Simulation summary

We ran r2SCAN on Na<sub>3</sub>POS<sub>3</sub> in #36 (300 K) and found that its single-grain lattice thermal conductivity κ<sub>l</sub> (a axis, 100 nm grain) is 0.89 W/(m K), its phonon thermal conductivity in the b direction inside one 100 nm grain is 0.72 W/(m K) and its grain-interior phonon thermal conductivity parallel to c at 100 nm grain size is 1.2 W/(m K).